Simulation summary

Ta3Ru8Sn5 (P4/mmm), compare: mixture by RPBE against the same mixture relaxed again => RPBE energy relative to the mixture of competing phases 34 meV/atom
TaS (P-6m2), compare: mixture by RPBE against the same mixture relaxed again => RPBE energy relative to the mixture of competing phases 271 meV/atom
NbV3O10 (P2_1), compare: mixture by RPBE against the same mixture relaxed again => RPBE energy relative to the mixture of competing phases 23 meV/atom
Hf4Zr16O37S (P1), compare: mixture by RPBE against the same mixture relaxed again => RPBE energy relative to the mixture of competing phases 78 meV/atom
ordered Ge0.5Si0.5O2 (C2/c), compare: mixture by RPBE against the same mixture relaxed again => RPBE energy relative to the mixture of competing phases 24 meV/atom
PdPtIn2 (Fm-3m), compare: mixture by RPBE against the same mixture relaxed again => RPBE energy relative to the mixture of competing phases 64 meV/atom
Li2GeO3 (C2/c), compare: mixture by RPBE against the same mixture => RPBE energy relative to the mixture of competing phases 8 meV/atom
Nb4MnAlSi2 (I4/mcm), compare: mixture by RPBE against the same mixture relaxed again => RPBE energy relative to the mixture of competing phases 81 meV/atom
Al2Si2O7 (P21/c), compare: mixture by RPBE against the same mixture relaxed again => RPBE energy relative to the mixture of competing phases 72 meV/atom
ScCoRuSi (F-43m), compare: mixture by RPBE against the same mixture relaxed again => RPBE energy relative to the mixture of competing phases 64 meV/atom
RbBe2ScAl6V2O18 (R-3m), compare: mixture by RPBE against the same mixture relaxed again => RPBE energy relative to the mixture of competing phases 41 meV/atom
RbBa4O4 (I4/m), compare: mixture by RPBE against the same mixture relaxed again => RPBE energy relative to the mixture of competing phases 109 meV/atom
NaAuIn3Pb (Cmcm), compare: mixture by RPBE against the same mixture relaxed again => RPBE energy relative to the mixture of competing phases -4 meV/atom
Ta6Au2C3 (R-3m), compare: mixture by RPBE against the same mixture relaxed again => RPBE energy relative to the mixture of competing phases 16 meV/atom
Lu5W2N5 (I4/mmm), compare: mixture by RPBE against the same mixture relaxed again => RPBE energy relative to the mixture of competing phases 74 meV/atom
Cs3LaF6 (Ia-3), compare: mixture by RPBE against the same mixture relaxed again => RPBE energy relative to the mixture of competing phases -56 meV/atom